Computed values

formula, theory, remark, result
Si₂N₂O(110)/Cr₂O₃(01-12) interface, r2SCAN+rVV10 with HSE06 band edges, -, valence offset (film less substrate) -0.25 eV; conduction offset (film less substrate) 1.85 eV
AlInP₂(100) [zincblende (110)]/ZnSiAs₂(110) interface, r2SCAN+rVV10, not checked against measurements, valence offset (film less substrate) -0.49 eV; conduction offset (film less substrate) -0.01 eV
BaCl₂(001)/In₆S₇(001) interface, r2SCAN+rVV10 with HSE06 band edges, -, valence offset (film less substrate) -2.15 eV; conduction offset (film less substrate) 3.40 eV
Bi₂O₂Te(103)/Sb₂Se₃(101) interface, r2SCAN+rVV10 with HSE06 band edges, -, valence offset (film less substrate) 0.35 eV
P-4m2 AlGaAs2(100) [zincblende (110)] on P-4m2 AlInAs2(100) [zincblende (110)], DFT-HSE06, not checked against measurements, valence offset (film less substrate) -0.16 eV; conduction offset (film less substrate) 0.19 eV
I-42d CdSnAs2(110) on F-43m AlSb(110), r2SCAN+rVV10, not checked against measurements, valence offset (film less substrate) -0.20 eV; conduction offset (film less substrate) -1.45 eV
ZnGeAs₂(110)/InGaSb₂(100) [zincblende (110)] interface, r2SCAN+rVV10 with HSE06 band edges, -, valence offset (film less substrate) -0.18 eV; conduction offset (film less substrate) 0.73 eV
BiGaO₃(100)/Si₂N₂O(110) interface, r2SCAN+rVV10 with HSE06 band edges, -, valence offset (film less substrate) 0.52 eV; conduction offset (film less substrate) -3.19 eV
Ge(110)/CuAlSe₂(110) interface, r2SCAN+rVV10 with HSE06 band edges, not checked against measurements, valence offset (film less substrate) 1.40 eV; conduction offset (film less substrate) -0.24 eV
"HgCdTe₂(100) [zincblende (110)]/AgInTe₂(110) interface, coincidence cell 2", r2SCAN+rVV10 with HSE06 band edges, not checked against measurements, valence offset (film less substrate) -0.03 eV; conduction offset (film less substrate) -0.39 eV
CrGeTe₃(0001)/trigonal La₂O₃(0001) interface, r2SCAN+rVV10 with HSE06 band edges, -, valence offset (film less substrate) 1.15 eV
C2/c GdNbO4(22-1) on P-1 Bi4O7(010), r2SCAN+rVV10 with HSE06 band edges, 4f levels left out, valence offset (film less substrate) -1.35 eV; conduction offset (film less substrate) 1.75 eV